[r²SCAN+rVV10 shifted to the HSE06 gap] C5H5NICl (P-1): calculated onset above band gap = 0.08 eV, onset of direct absorption at 10 per μm = 3.97 eV, direct absorption at 589 nm = 0.00 per μm, efficiency of an ideal solar cell 0.5 μm thick by direct absorption = 11.4 %
[DFT-r2SCAN] Cu₂ZnSnSe₃S (No. 1): bulk over shear modulus = 2.38, longitudinal sound speed = 4.39 km/s, transverse sound speed = 2.28 km/s, mean sound speed = 2.55 km/s, Debye temperature = 270 K, minimum lattice thermal conductivity = 0.63 W/(m K)
[DFT-r2SCAN] SrY₃Al₈ (No. 160): interband ε2 (3 eV) = 14, interband ε2 (5 eV) = 6.5
[DFT-r2SCAN] La₅Fe₂B₆ (No. 166): shear modulus = 53.9 GPa, Young's modulus = 124 GPa, Poisson ratio = 0.15, density = 6.38 g/cm³, hydrostatic bulk modulus = 43.4 GPa, universal anisotropy index = 2.8
[DFT-r2SCAN] B2 YAu: interband ε2 (0.5 eV) = 48, interband ε2 (0.75 eV) = 46, interband ε2 (1 eV) = 29, interband ε2 (1.25 eV) = 10, interband ε2 (1.5 eV) = 5.4, interband ε2 (2 eV) = 5.7
[r²SCAN+rVV10] Fr₂Se₂ (No. 71): mean electron effective mass = 0.60 m_e
[DFT-r2SCAN] BiPdF₆ (No. 225): calculated band gap = 0.00 eV
[DFT-r2SCAN] Sc₅Ru₄Pd (No. 123): nearest neighbours (Sc–Ru) = 2.71 Å, nearest neighbours (Sc–Pd) = 2.85 Å